| crystal | symmetry | method | ΔEf [eV atom⁻¹] |
|---|---|---|---|
| Sr3P2H4 | P21/m | r²SCAN | -0.78 |
| Ca15PoS14 | P-3m1 | r²SCAN | -2.39 |
| CsCu5O3 | R-3m | r2SCAN+U+rVV10 | -0.68 |
| C16H17O2N | P21 | r2SCAN+D4 | -0.13 |